{"formula": "C_B(0,0) C_B(1,-1) C_B(1,1) C_N(-1,-1) C_N(0,0) C_N(1,0) defect in hBN", "xc": "ΔSCF with r²SCAN", "triplet above the ground state [eV]": 1.21}